Calculated properties

HSE06 predicts that Ga4PAs2Sb in Pmm2 (on the lattice of Al4PAs2Sb) has a computed direct gap E_g,dir of 0.976 eV.